DFT results

At the harmonic transition-state theory on RPBE//rev-vdW-DF2 level, CH3C(a) → CH3(a) + C(a) on the rhodium (100) surface shows a log10(kf/s⁻¹) at 200 °C of 0.5, a log10(kf/s⁻¹) at 300 °C of 2.7, a log10(kf/s⁻¹) at 400 °C of 4.2 and a log10 of the reverse rate coefficient in s⁻¹ per surface site at 300 °C, for unit coverages of the reacting species of 4.9.
At the harmonic transition-state theory on optB88-vdW//rev-vdW-DF2 level, CH3C(CH2)(CH3)N(a) → CH3C(CH2)CH3(a) + N(a) on the Mo(110) surface with a preadsorbed boron density of 23.2 atoms/nm² (1.12 nm² cell) (remark: the same calculation in rev-vdW-DF2 missed its lab check on clean surfaces' barriers) shows a log10(kf/s⁻¹) at 200 °C of 3.2, a log10(kf/s⁻¹) at 300 °C of 5.1, a log10(kf/s⁻¹) at 400 °C of 6.4 and a log10 of the reverse rate coefficient in s⁻¹ per surface site at 300 °C, for unit coverages of the reacting species of 1.9.
At the harmonic transition-state theory on RPBE//rev-vdW-DF2 level, CH3C(O)2CHC(C)O(a) → CH3C(O)2CHCO(a) + C(a) on the iridium (100) surface shows a log10(kf/s⁻¹) at 200 °C of 3.2, a log10(kf/s⁻¹) at 300 °C of 5.1, a log10(kf/s⁻¹) at 400 °C of 6.4 and a log10 of the reverse rate coefficient in s⁻¹ per surface site at 300 °C, for unit coverages of the reacting species of 1.6.
At the harmonic transition-state theory on r2SCAN+rVV10//rev-vdW-DF2 level, the elementary step HCOOH* → HCO* + OH* over Ru(0001) in the presence of 5.9 preadsorbed CO species per nm² (1.02 nm² cell) (remark: the same calculation in rev-vdW-DF2 missed its lab check on clean surfaces' barriers) shows a log10(kf/s⁻¹) at 200 °C of 8.3, a log10(kf/s⁻¹) at 300 °C of 9.1 and a log10(kf/s⁻¹) at 400 °C of 9.6.
According to harmonic transition-state theory on r2SCAN+rVV10//rev-vdW-DF2, cyclo[CCHCHCHCHCH]* → cyclo[CCCHCHCHCH]* + H* on Pt(111) (remark: the same calculation in rev-vdW-DF2 missed its lab check on barriers) has a log10(kf/s⁻¹) at 200 °C of 4.6, a log10(kf/s⁻¹) at 300 °C of 6.4, a log10(kf/s⁻¹) at 400 °C of 7.7 and a log10 of the reverse rate coefficient in s⁻¹ per surface site at 300 °C, for unit coverages of the reacting species of 5.3.
At the harmonic transition-state theory on optB88-vdW//rev-vdW-DF2 level, the reaction Ni(iPr-dad)2* → Ni(CH3CH(CH3)NCHCHNC(CH3)CH3)(iPr-dad)* + H* on Al/Ni-terminated NiAl(110) precovered with 21.9 Ni per nm² (1.64 nm² cell, iPr-dad: 1,4-diisopropyl-1,4-diazabutadiene) (remark: the same calculation in rev-vdW-DF2 missed its lab check on clean surfaces' barriers; may be too fast, as any rise to the separated fragments isn't counted) shows a log10(kf/s⁻¹) at 200 °C of 6.8, a log10(kf/s⁻¹) at 300 °C of 8.0, a log10(kf/s⁻¹) at 400 °C of 8.8 and a log10 of the reaction probability per incident gas molecule at 300 °C of 0.0.
At the harmonic transition-state theory on r2SCAN+rVV10//rev-vdW-DF2 level, the reaction AlH(CH3)2I* + Cu* → Al(CH3)2I* + CuH* on Al/Cu-terminated θ-CuAl2(101) (remark: the same calculation in rev-vdW-DF2 missed its lab check on barriers; a bond is so stretched that an adsorbate may be little more than its pieces; further bonds break past the saddle) shows a log10 of the forward rate constant in s⁻¹ at 200 °C, per site at unit coverages of 8.4, a log10 of the forward rate constant in s⁻¹ at 300 °C, per site at unit coverages of 9.2 and a log10 of the forward rate constant in s⁻¹ at 400 °C, per site at unit coverages of 9.8.
At the harmonic transition-state theory on RPBE//rev-vdW-DF2 level, the reaction Ti(C6H6)2* → Ti(cyclo[CCHCHCHCHCH])(C6H6)* + H* on Si-terminated C54-TiSi2(111) precovered with 1.7 C6H6 per nm² (1.82 nm² cell) (remark: the barrier may be too low, as DFT didn't follow the whole path; may be too fast, as any rise to the separated fragments isn't counted; the reactant is unbound in this method, so this means little) shows a log10(kf/s⁻¹) at 200 °C of 3.2, a log10(kf/s⁻¹) at 300 °C of 4.7 and a log10(kf/s⁻¹) at 400 °C of 5.8.
At the harmonic transition-state theory on RPBE//rev-vdW-DF2 level, the Co(PF3)4–H bond-breaking step CoH(PF3)4* → Co(PF3)4* + H* on Si-terminated CoSi2(111) with 4.0 CH3 nm⁻² preadsorbed (1.49 nm² cell) (remark: the saddle has no imaginary mode on a rigid slab; may be too fast, as any rise to the separated fragments isn't counted; the reactant is unbound in this method, so this means little) shows a log10(kf/s⁻¹) at 200 °C of 6.9, a log10(kf/s⁻¹) at 300 °C of 7.9 and a log10(kf/s⁻¹) at 400 °C of 8.6.
According to harmonic transition-state theory on rev-vdW-DF2, the reaction CHCC* → CCC* + H* on Al-terminated D023-ZrAl3(110) (remark: this method missed its lab check on barriers) has a log10(kf/s⁻¹) at 200 °C of 2.8, a log10(kf/s⁻¹) at 300 °C of 4.6, a log10(kf/s⁻¹) at 400 °C of 5.9 and a log10 of the reverse rate coefficient in s⁻¹ per surface site at 300 °C, for unit coverages of the reacting species of 1.9.
According to harmonic transition-state theory on rev-vdW-DF2, the Langmuir–Hinshelwood step Me-amd* + O* → CH3NC(CH3)NCH2* + OH* on Cu(111) (Me-amd: N,N'-dimethylacetamidinate) (remark: this method missed its lab check on barriers) has a log10 of the forward rate constant in s⁻¹ at 200 °C, per site at unit coverages of 4.6, a log10 of the forward rate constant in s⁻¹ at 300 °C, per site at unit coverages of 5.9, a log10 of the forward rate constant in s⁻¹ at 400 °C, per site at unit coverages of 6.9 and a log10 of the reverse rate coefficient in s⁻¹ per surface site at 300 °C, for unit coverages of the reacting species of 6.0.
At the harmonic transition-state theory on r2SCAN+rVV10//rev-vdW-DF2 level, the reaction HCN* → CH* + N* on Al/Co-terminated CoAl(110) precovered with 14.3 Al per nm² (0.91 nm² cell) (remark: the same calculation in rev-vdW-DF2 missed its lab check on clean surfaces' barriers; the slab's lower magnetic state isn't used) shows a log10(kf/s⁻¹) at 200 °C of 5.0, a log10(kf/s⁻¹) at 300 °C of 6.5, a log10(kf/s⁻¹) at 400 °C of 7.5 and a log10 of the reaction probability per incident gas molecule at 300 °C of 0.0.
At the harmonic transition-state theory on r2SCAN+rVV10//rev-vdW-DF2 level, the reaction Ni(iPr-dad)2* → Ni(CH3CH(CH3)NCHCHNC(CH3)CH3)(iPr-dad)* + H* on Ni/Si-terminated NiSi(111) precovered with 2.6 H per nm² (1.54 nm² cell, iPr-dad: 1,4-diisopropyl-1,4-diazabutadiene) (remark: the same calculation in rev-vdW-DF2 missed its lab check on clean surfaces' barriers; may be too fast, as any rise to the separated fragments isn't counted) shows a log10(kf/s⁻¹) at 200 °C of 12.9, a log10(kf/s⁻¹) at 300 °C of 12.8 and a log10(kf/s⁻¹) at 400 °C of 12.8.
According to harmonic transition-state theory on RPBE//rev-vdW-DF2, the surface reaction Si3H8_ad → SiH3SiHSiH3_ad + H_ad on Si-terminated MoSi2(112) (tetragonal phase) in the presence of 14.5 coadsorbed F per nm² (1.24 nm² cell) (remark: the surface itself rearranges; the layer rearranges into a lower form than its reference; the layer has a lower arrangement that the search missed; counts from the reactant's rearranged layer; may include a further rebuilding of the surface; the reactant is unbound in this method, so this means little) has a log10(kf/s⁻¹) at 200 °C of -5.6, a log10(kf/s⁻¹) at 300 °C of -2.5 and a log10(kf/s⁻¹) at 400 °C of -0.3.
At the harmonic transition-state theory on RPBE//rev-vdW-DF2 level, SiI3* → SiI2* + I* over Ni-terminated δ-Ni2Si(100) (axes b < a < c) in the presence of 13.4 Si per nm² (1.05 nm² cell) (remark: the surface itself rearranges) shows a log10(kf/s⁻¹) at 200 °C of 5.9, a log10(kf/s⁻¹) at 300 °C of 7.1, a log10(kf/s⁻¹) at 400 °C of 8.0 and a log10 of the reverse rate coefficient in s⁻¹ per surface site at 300 °C, for unit coverages of the reacting species of 2.7.
At the harmonic transition-state theory on optB88-vdW//rev-vdW-DF2 level, Al(CH3)3* → Al(CH3)2* + CH3* on the (111) face of Al3Sc, Al/Sc-terminated, with 7.7 Br nm⁻² preadsorbed (1.16 nm² cell) (remark: the same calculation in rev-vdW-DF2 missed its lab check on clean surfaces' barriers; may be too fast, as any rise to the separated fragments isn't counted) shows a log10(kf/s⁻¹) at 200 °C of -10.1, a log10(kf/s⁻¹) at 300 °C of -6.7, a log10(kf/s⁻¹) at 400 °C of -4.3 and a log10 γ (reaction probability per gas-phase collision with the surface, no blocking by the layer, 300 °C) of -17.9.